Computed values

Compound  Space group  System  Method  Remark  CBM effective mass [m_0]
LiNb₁₃O₃₃  C2/m  sheared by +1.5% between the [100] and [010] axes  HSE06 hybrid DFT  doubtful: the cells may differ in a second way, such as a distortion that only some of them made, so their differences needn't come from the stated change  0.84
HfSiO4  Cmmm  +2.4% biaxial strain in the (010) plane, other dimensions held  HSE06 hybrid DFT  -  0.48
TlMgSbBr₆  P312  -  HSE06 hybrid DFT  -  1.07
NaLuTe₂  R3̄m  -  HSE06 hybrid DFT  -  0.42